Simulation summary

When missing O atom with H added, near the boundary of amorphous ZrO2 on amorphous Al2O3 (a-ZrO2 side of interface 1, d = 1.8 Å) is calculated with HSE06 (remark: one site in one model; shallow levels aren't counted; the passivant doesn't stay bonded at the defect; its depth differs with its charge), the stable charge state at the VBM of amorphous ZrO2 is 3 e and the stable charge state at the CBM of amorphous ZrO2 is 1 e.